## gaseous Si(OH)3(OEt), name: ethoxytrihydroxysilane
binary-encounter-Bethe (BEB) theory on G0W0 levels//ωB97X-D3(BJ) results
remark: not checked against measurements
total electron-impact ionization cross section at 12 eV: 0.0960 Å²
total electron-impact ionization cross section at 15 eV: 1.20 Å²
total electron-impact ionization cross section at 20 eV: 4.31 Å²
total electron-impact ionization cross section at 30 eV: 9.40 Å²
total electron-impact ionization cross section at 50 eV: 14.2 Å²
total electron-impact ionization cross section at 70 eV: 15.6 Å²

## erbium-doped HfO₂ in the polar Pca2_1 phase, Er on 6.25% of cation sites with compensating V_O on 1.56% of O sites, coherent with the (111) plane of the polar phase at +2% biaxial strain, in its own most stable orientation, one SQS supercell (Hf₃₀Er₂O₆₃)
r2SCAN+rVV10 results
volume per cation site: 34.22 Å^3
average in-plane stress (positive = tensile, negative = compressive): 6.6 GPa